tetragonal Pd₅CuP [P4/mmm, tetragonal] was studied in SevenNet-l3i5 (machine-learned potential), where its E_form equals -0.32 eV atom⁻¹.
PdIrSi2 [P4mm] was studied in MACE-MPA-0 (machine-learned potential), where its E_form equals -0.48 eV atom⁻¹.
A sheet of Sn2ZrS6 was studied in HSE06 hybrid DFT (remark: doubtful: it includes the strain energy of another functional's geometry), where its E_form equals -0.81 eV atom⁻¹.
Within DFT-LDA, tetragonal Y₂HgAl [P4/mmm, tetragonal] is found to have an E_form of -0.55 eV atom⁻¹.
rhombohedral CrTi₅ZrN₇ [R3m, rhombohedral] was studied in r2SCAN-L (remark: doubtful: it includes the strain energy of another functional's geometry), where its E_form equals -1.68 eV atom⁻¹.
Within HSE06 hybrid DFT, cubic PbSiCl₆ [Fm3̄m, cubic] is found to have an E_form of -0.99 eV atom⁻¹.
Within HSE06 hybrid DFT, tetragonal KGaPbS₄ [I4̄, tetragonal] is found to have an E_form of -0.64 eV atom⁻¹.
hexagonal Sr₂PdLiAs₂ [P6̄m2, hexagonal] was studied in PET-MAD-S 1.6 (machine-learned potential), where its E_form equals -1.13 eV atom⁻¹.
Within PET-OMat-S (machine-learned potential), hexagonal Nb₂Ir₃Co₃ [P6̄m2, hexagonal] is found to have an E_form of -0.37 eV atom⁻¹.
monoclinic In₄MgS₃ [P2/c, monoclinic] was studied in vdW-DF-cx (remark: doubtful: it includes the strain energy of another functional's geometry), where its E_form equals -0.41 eV atom⁻¹.
Within PET-MAD-S 1.6+D3(BJ) (machine-learned potential), orthorhombic Fr₄AuBr₃ [Cmmm, orthorhombic] (remark: doubtful: it relaxed to a cell whose proportions differ from the given one's by over 8%) is found to have an E_form of -1.57 eV atom⁻¹.
Ti2Pt3S3Se7 [P3m1] was studied in rev-vdW-DF2, where its E_form equals -0.72 eV atom⁻¹.
orthorhombic Y₂CrTeO₈ [Cmmm, orthorhombic] was studied in SOGGA11 (remark: doubtful: it includes the strain energy of another functional's geometry), where its E_form equals -1.90 eV atom⁻¹.
orthorhombic VSTe [I2₁2₁2₁, orthorhombic] was studied in AM05 (remark: doubtful: it includes the strain energy of another functional's geometry), where its E_form equals -0.19 eV atom⁻¹.
Within PET-MAD-S 1.6 (machine-learned potential), rhombohedral Pb₃CdSnTe₅ [R3̄m, rhombohedral] (R3m ordering, 14% unlike pairs) is found to have an E_form of -0.45 eV atom⁻¹.
Within r2SCAN meta-GGA, monoclinic K₆Fe₂O₅ [Cm, monoclinic] is found to have an E_form of -1.49 eV atom⁻¹.
Within r2SCAN meta-GGA, rhombohedral MgCd₃S₂Se₂ [R3m, rhombohedral] is found to have an E_form of -0.96 eV atom⁻¹.
Within DFT (PBEsol), orthorhombic CaCoRh₄P₂ [Immm, orthorhombic] is found to have an E_form of -0.73 eV atom⁻¹.
Within MACE-MPA-0 (machine-learned potential), monoclinic Ni₄Pd₃In₃ [P2/m, monoclinic] is found to have an E_form of -0.10 eV atom⁻¹.
tetragonal Sr₂NiPt₃Si₄ [P4̄m2, tetragonal] was studied in AM05, where its E_form equals -0.86 eV atom⁻¹.
tetragonal BaAgGa₃ [I4mm, tetragonal] was studied in DFT (PBEsol), where its E_form equals -0.41 eV atom⁻¹.
Within DFT (PBEsol), tetragonal PrScSb [I4/mmm, tetragonal] is found to have an E_form of -0.82 eV atom⁻¹.
Within HSE06 hybrid DFT, tetragonal Sr₃Sc₂O₅Te [P4/mmm, tetragonal] is found to have an E_form of -3.10 eV atom⁻¹.
HfMo5 [Cmmm] was studied in HSE06 hybrid DFT, where its E_form equals -0.03 eV atom⁻¹.